DFT results

PET-OMat-S (machine-learned potential) predicts that MgZnO2 (space group R3m) (+1.2% biaxial strain in the (0001) plane) has a cell volume per atom of 12.5 Å^3/atom. PBE gives titanium niobium nitride (TiNb<sub>2</sub>N<sub>3</sub>) (space group P-3m1) (remark: doubtful: it includes the strain energy of another functional's geometry) an E<sub>f</sub> of -1.29 eV atom⁻¹. PBE predicts that Hf4ZrCN4 (space group R3m) has a cell volume per atom of 11.9 Å^3/atom. SevenNet-0 (machine-learned potential) gives Ge4 Si4 V1 W3 (space group Imm2) (at 5 GPa) a cell volume per atom of 14.0 Å^3/atom.